mBJ run on Ag₂CdSnTe₃Se in Cm, No. 8 finished: m_h* (harmonic average over directions) = 0.249 m_e, median of the energy distribution of optical transitions = 3.996 eV
mBJ run on ZnSc₂Se₄ spinel finished: m_h* (harmonic average over directions) = 0.441 m_e